Q: What does r²SCAN give for Sc2MnB6 (Pbam)?
A: The magnetization M is 0.0 μ_B/atom.